DFT results

We ran r²SCAN on MgSn2Sb2(110) surface [No. 36] (film thickness 9.1 Å) and found that its surface energy is 0.44 J/m².

When the (100) surface of NbCoAl [Pnma] (9.0 Å film) is calculated with HSE06 (remark: doubtful: it includes the strain energy of another functional's geometry), the surface energy is 2.48 J/m².

We ran r²SCAN on the (010) surface of InAl4As3Sb2 [Cm] (6.3 Å film) and found that its surface energy is 0.71 J/m².

We ran HSE06 on the (10-10) surface of LiInSe2 [R-3m] (11.2 Å film) (remark: doubtful: it includes the strain energy of another functional's geometry) and found that its surface energy is 0.82 J/m².

When the (10-10) surface of Mg3Y3PtSi2 [P-62m] (18.6 Å film) is calculated with r²SCAN, the surface energy is 1.36 J/m².

We ran EAM (force field) on the (010) surface of Ta4W3 [Cm] (8.0 Å film) and found that its surface energy is 2.59 J/m².

When Tl2HgGeTe4(001) surface [No. 121] (film thickness 10.5 Å) is calculated with PBEsol, the surface energy is 0.52 J/m².

We ran r²SCAN on Cr2AlC(11-20) surface [No. 160] (film thickness 5.6 Å) (remark: doubtful) and found that its surface energy is 2.12 J/m².

When the (010) surface of InGa2P2Sb [Imm2] (10.3 Å film) is calculated with LDA (remark: doubtful: it includes the strain energy of another functional's geometry), the surface energy is 0.74 J/m².

We ran TM on Rh4CoNi4(110) surface [No. 139] (film thickness 10.8 Å) (remark: doubtful: it includes the strain energy of another functional's geometry) and found that its surface energy is 2.80 J/m².

When the (10-10) surface of CaPtAl [P-62m] (17.8 Å film) is calculated with r²SCAN, the surface energy is 1.07 J/m².

When ZrTiNbN3(110) surface [No. 107] (film thickness 6.6 Å) is calculated with WC (remark: doubtful: it includes the strain energy of another functional's geometry), the surface energy is 1.58 J/m².

When Zr5Se4(001) surface [No. 87] (film thickness 5.4 Å) is calculated with r²SCAN, the surface energy is 1.18 J/m².

We ran r²SCAN on Li2CdSiS4(100) surface [No. 82] (film thickness 14.0 Å) and found that its surface energy is 0.60 J/m².

We ran HSE06 on the (001) surface of Pd2Te [I4/mmm] (4.1 Å film) (remark: doubtful: it includes the strain energy of another functional's geometry) and found that its surface energy is 1.12 J/m².

When the (10-10) surface of KAg2 [P63/mmc] (5.0 Å film) is calculated with LDA (remark: doubtful: it includes the strain energy of another functional's geometry), the surface energy is 0.64 J/m².

We ran r²SCAN on the (010) surface of Rb2ZnGe [Cmcm] (7.8 Å film) and found that its surface energy is 0.36 J/m².

We ran HSE06 on NbRuGe(11-20) surface [No. 187] (film thickness 6.4 Å) (remark: doubtful: it includes the strain energy of another functional's geometry) and found that its surface energy is 2.49 J/m².

When ScAgSn(10-10) surface [No. 186] (film thickness 3.9 Å) is calculated with r²SCAN, the surface energy is 1.27 J/m².

We ran PBEsol on W5Mo(110) surface [No. 123] (film thickness 6.7 Å) and found that its surface energy is 3.60 J/m².

We ran PBEsol on AuCu3-type YPd3(111) surface (film thickness 7.0 Å) and found that its surface energy is 1.61 J/m².

When the (10-10) surface of Ba3FeSb2O6 [P-3m1] (10.0 Å film) is calculated with vdW-DF (remark: not the ground state; doubtful: it includes the strain energy of another functional's geometry), the surface energy is 0.39 J/m².

When Ag3InSn2(010) surface [No. 63] (film thickness 8.5 Å) is calculated with LDA (remark: doubtful: it includes the strain energy of another functional's geometry), the surface energy is 0.96 J/m².

We ran PBEsol on Cu3Au-type MgPt3(111) surface (film thickness 6.8 Å) and found that its surface energy is 1.79 J/m².

When Rb2ZrCl4Br2(101) surface [No. 87] (film thickness 17.9 Å) is calculated with r²SCAN, the surface energy is 0.07 J/m².

When the (111) surface of CaTl3 [Pm-3m] (22.0 Å film) is calculated with HSE06 (remark: doubtful: it includes the strain energy of another functional's geometry), the surface energy is 0.38 J/m².

We ran PBEsol on the (010) surface of Al5P3As2 [Cm] (3.9 Å film) and found that its surface energy is 0.75 J/m².

We ran r²SCAN on LaIrIn2(010) surface [No. 63] (film thickness 10.2 Å) and found that its surface energy is 0.91 J/m².

When Al2O3 (phase not stated) is measured, the mean surface energy is 0.9 J/m². When theta-Al2O3(100) surface (film thickness 11.5 Å) is calculated with MACE-MPA-0 (machine-learned potential), the surface energy is 0.63 J/m².

We ran HISS on RuCo2Ni2Al5(11-20) surface [No. 8] (film thickness 6.1 Å) (remark: doubtful: it includes the strain energy of another functional's geometry) and found that its surface energy is 2.10 J/m².

When La6NbO12(10-11) surface [No. 148] (film thickness 13.2 Å) is calculated with HSE06 (remark: doubtful: it includes the strain energy of another functional's geometry), the surface energy is 0.86 J/m².

When YScAu2Ga2(11-20) surface [No. 164] (film thickness 6.6 Å) is calculated with r²SCAN, the surface energy is 1.56 J/m².